DFT results

| compound | space group | case | theory | result |
|---|---|---|---|---|
| AsS2 | P2_1 | (10-1) surface | r2SCAN+rVV10 | E_surf 0.21 J m-2 |
| KNa2VO4 | I-42m | - | r2SCAN+rVV10 | heat of formation -2.39 eV/atom |
| Li3MgZn | R3m | - | r²SCAN | B_0 27 GPa |
| Ag6ZnSn | Pmm2 | - | r²SCAN | ρ_calc 9.78 g/cm³; E_compound − E_competing phases 35 meV atom⁻¹; crystal binding energy relative to isolated atoms 2.72 eV/atom; DOS at the Fermi level 0.31 per eV per atom |